Calculated properties

Calculations on a C atom (in a molecule with no bond to the surface; bonded to N and 3 C; one of 2 alike) of intact adsorbed Mo(NtBu)2(NMe2)2 on β-Si3N4(0001) with 6.0 NH2 and 6.0 NH per nm² (coverage 0.67 per nm²) with PBEsol ΔSCF on r2SCAN+rVV10 geometries (remark: its lab check passed, but had no case like this) yield a binding energy E_b of the carbon 1s level with respect to the vacuum level of the surface without adsorbates (calibrated to one measured line) of 290.71 eV.
Calculations on a C atom (in a molecule with no bond to the surface; bonded to 2 H, C and Ru) of intact adsorbed RuCpEt(CO)2 on SiO₂(101) (α-cristobalite, single SiOH: 4.9 nm⁻²) (at a coverage of 0.61/nm²) with PBEsol ΔSCF on r2SCAN+rVV10 geometries (remark: its lab check passed, but had no case like this) yield a binding energy E_b of the carbon 1s level with respect to the vacuum level of the surface without adsorbates (calibrated to one measured line) of 289.81 eV.